With r2SCAN, we obtain for orthorhombic Pd3InSn2 (No. 63) a worst-axis ρ0λ of 14.4 ×10⁻¹⁶ Ω m².
With r2SCAN, we obtain for YNiSi2 (R-3m) a worst-axis ρ0λ of 17.1 ×10⁻¹⁶ Ω m².
Calculations on tetragonal Sr2ZnGa3Ge4 (No. 115) with r2SCAN yield a worst-axis ρ0λ of 192 ×10⁻¹⁶ Ω m².
Calculations on Sr4LaSe5 (I4/mmm) with r2SCAN+rVV10 yield a worst-axis ρ0λ of 390 ×10⁻¹⁶ Ω m².
Calculations on tetragonal ordered Sr0.2Ca0.8Sn3 (No. 123) with r2SCAN yield a worst-axis ρ0λ of 23.7 ×10⁻¹⁶ Ω m².
With r2SCAN, we obtain for ScHfRh2 (P4/mmm) a worst-axis ρ0λ of 13.9 ×10⁻¹⁶ Ω m².
With r2SCAN, we obtain for tetragonal CaSc2 (No. 129) a worst-axis ρ0λ of 73.9 ×10⁻¹⁶ Ω m² and a current spin polarization of -53 %.
With r2SCAN, we obtain for monoclinic ScNb5Ru6 (No. 10) a worst-axis ρ0λ of 14.6 ×10⁻¹⁶ Ω m².